Calculated properties

IrFeZn₆ in Pmm2, orthorhombic / optB86b-vdW (remark: not the ground state) / magnetic moment: 0.23 Bohr magnetons per atom
GdPd2Ga3 in P6/mmm / hybrid DFT (HSE06) / magnetic moment: 1.19 Bohr magnetons per atom
CoAu₂CuSn₂ in C2/m, monoclinic / DFT (LDA) / magnetic moment: 0.00 Bohr magnetons per atom
U₄ReOsAl₆ in P3̄m1, trigonal, +4.5% uniaxial strain along [0001] / DFT (LDA) / magnetic moment: 0.54 Bohr magnetons per atom
Mo₄Co₃Cu₃ in P3m1, trigonal / DFT (r2SCAN) / magnetic moment: 0.43 Bohr magnetons per atom
Fe₃B in I4̄2m, tetragonal, +3% biaxial strain in the (001) plane / DFT (PBEsol) / magnetic moment: 1.37 Bohr magnetons per atom
MnNi₇ in Im3̄m, cubic / hybrid DFT (HSE06) / magnetic moment: 1.35 Bohr magnetons per atom
Np₂Rh₂Sn in P4/mbm, tetragonal / rVV10 / magnetic moment: 1.37 Bohr magnetons per atom